monoclinic Ga₂Al₂AsSb₃ [Cm, monoclinic], (010) slab, 8.5 Å thick film by hybrid DFT (HSE06) => calculated band gap 1.35 eV
PtCuAl intermetallic, (110) surface slab, thickness ~8 Å, Ni replacing the outermost Cu atoms by OFR2 => calculated band gap 0.00 eV